{"formula": "MgPb2F6", "sg": "P-3m1", "xc": "HSE06", "theoretical Eg^dir [eV]": 6.27}
{"formula": "VLi3S4", "sg": "I-42m", "xc": "r²SCAN", "volume [Å³ per atom]": 20.6}
{"formula": "Co2Cu3Li5O10", "sg": "R-3m", "xc": "r²SCAN+U", "D_calc [g/cm3]": 5.03, "energy above the convex hull of competing phases [meV/atom]": 16}
{"formula": "zinc carbodiimide", "sg": "I-4m2", "case": "temperature: 300, carriers: electrons, doping: 19", "xc": "AMSET in r²SCAN", "electron mobility at 300 K (AMSET) [cm²/(V s)]": 20, "S (AMSET, ne = 10¹⁹ cm⁻³, T = 300 K) [μV/K]": -235, "n-type PF_max at 300 K calculated with AMSET [μW/(cm K²)]": 3.5}
{"formula": "Mg2AsI", "sg": "R-3m", "xc": "r²SCAN+rVV10", "volume [Å³ per atom]": 26.2}
{"formula": "HIO3", "sg": "P212121", "xc": "r²SCAN+D4", "D_calc [g/cm3]": 4.79, "energy above the convex hull of competing phases [meV/atom]": 0, "expt.": "density 4.629 g/cm³ (273 K)"}
{"formula": "Pr4Sc5Rh7O24", "sg": "P21/c", "xc": "r²SCAN", "remark": "4f moments left out", "total magnetic moment per atom [μ_B/atom]": 0.00}
{"formula": "tetragonal TlSe", "sg": "I4/mcm", "xc": "r²SCAN+rVV10", "theoretical Eg [eV]": 0.14, "expt.": "band gap 0.75 eV (tetragonal)"}
{"formula": "Al4CuScLi2", "sg": "P4/mmm", "xc": "PBE", "total magnetic moment per atom [μ_B/atom]": 0.00}
{"formula": "Y2LaB6C3", "sg": "R-3m", "xc": "isotropic Eliashberg theory in r²SCAN", "isotropic Eliashberg Tc [K]": 2.0}
{"formula": "InPbCl3", "sg": "R3c", "xc": "r²SCAN", "optical permittivity ε_opt": 4.19, "lowest optical phonon frequency at Γ [cm-1]": 34, "highest zone-centre vibrational frequency including the LO shift [cm-1]": 240, "mean polar phonon frequency [cm-1]": 54}
{"formula": "Al3Zn2Sb3Te2", "sg": "C2", "xc": "r²SCAN+rVV10", "D_calc [g/cm3]": 4.80, "energy above the convex hull of competing phases [meV/atom]": 28, "cohesion energy [eV per atom]": 3.13}